According to r2SCAN, Cd2SnSiP4 (I-4) has a heat of formation of -0.23 eV atom⁻¹. At the optB86b-vdW level, ScInS3 (Cmc21) shows a heat of formation of -1.28 eV atom⁻¹. According to r2SCAN, ScNiCu (Cmcm) has a heat of formation of -0.35 eV atom⁻¹. At the r2SCAN level, Na7Ti13O26 (P-1) shows a heat of formation of -2.96 eV atom⁻¹. At the HSE06 level, BaY2ZnO5 (Pnma) shows a heat of formation of -2.99 eV atom⁻¹. At the r2SCAN+rVV10 level, K2TlGdI6 (P21/c) shows a heat of formation of -1.46 eV atom⁻¹. According to r2SCANh, CaZrN2 (R-3m) has a heat of formation of -1.78 eV atom⁻¹. According to r2SCAN+rVV10, SrAu2Sb2 (P21/m) has a heat of formation of -0.57 eV atom⁻¹. At the r2SCAN+U level, CaNiCrO(PO4)2 (Pnma) shows a heat of formation of -2.49 eV atom⁻¹. At the r2SCAN+rVV10 level, In4SnSe8 (R3m) shows a heat of formation of -0.61 eV atom⁻¹. At the r2SCAN+rVV10 level, MgPdZn2 (I4/mmm) shows a heat of formation of -0.43 eV atom⁻¹. At the PBE0 level, Na3Sr2TaO6 (Fddd) shows a heat of formation of -2.51 eV atom⁻¹. According to r2SCAN+U, Ca2CrNbO6 (P21/c) has a heat of formation of -3.13 eV atom⁻¹. According to r2SCAN, La2IrO6 (P21/c) has a heat of formation of -2.49 eV atom⁻¹. According to r2SCAN+rVV10, Dy2ZnS4 (Pnma) has a heat of formation of -1.99 eV atom⁻¹. At the r2SCAN+rVV10 level, Al4B6O15 (R3) shows a heat of formation of -2.92 eV atom⁻¹. According to r2SCAN+U, SrCo2(PO4)2 (P-3) has a heat of formation of -2.44 eV atom⁻¹. At the r2SCANh level, Sr2Ti3O8 (Cmm2) shows a heat of formation of -3.42 eV atom⁻¹. According to r2SCAN, Gd2ZnTiO6 (P21/c) has a heat of formation of -3.24 eV atom⁻¹. According to r2SCAN, HgAs2O6 (P-31m) has a heat of formation of -1.13 eV atom⁻¹. At the r2SCAN level, CrThN2 (P4/nmm) shows a heat of formation of -1.11 eV atom⁻¹. According to r2SCAN, Ta2WRu (Fm-3m) has a heat of formation of -0.32 eV atom⁻¹. At the r2SCAN level, DyFe4Si2 (Pnnm) (no spin) shows a heat of formation of -0.11 eV atom⁻¹. According to rev-vdW-DF2, NbMoS4 (P-6m2) has a heat of formation of -1.03 eV atom⁻¹. According to r2SCAN, CaPdGa (Pnma) has a heat of formation of -0.78 eV atom⁻¹. According to r2SCAN, MgCdZn2Se4 (I-42m) has a heat of formation of -0.97 eV atom⁻¹. According to r2SCAN+rVV10, TbAl2Ge2 (P-3m1) has a heat of formation of -0.51 eV atom⁻¹. At the r2SCAN level, BaPd2In3 (P6/mmm) shows a heat of formation of -0.60 eV atom⁻¹. At the r2SCAN level, Zr3Mn4Ge4 (Immm) shows a heat of formation of -0.57 eV atom⁻¹. According to r2SCAN+U, CuMg5O6 (C2/m) has a heat of formation of -2.65 eV atom⁻¹. At the HSE06 level, Ba2CaP2 (Cmc21) shows a heat of formation of -1.21 eV atom⁻¹. At the PBEsol level, FeCoSn2 (P2/m) shows a heat of formation of -0.07 eV atom⁻¹.